Computed values

crystal, space group, theory, result
C8H12Cd2O11, P-1, r2SCAN+rVV10, second-order elastic constant C11 76.1 GPa; second-order elastic constant C12 24.3 GPa; second-order elastic constant C13 25.0 GPa; second-order elastic constant C22 90.3 GPa; second-order elastic constant C23 32.6 GPa; second-order elastic constant C33 38.3 GPa
Mg3Ag4Al, "R-3m, #166", r2SCAN, second-order elastic constant C11 147 GPa; second-order elastic constant C12 54.6 GPa; second-order elastic constant C13 39.4 GPa; second-order elastic constant C33 161 GPa; second-order elastic constant C44 30.4 GPa; second-order elastic constant C14 -21.2 GPa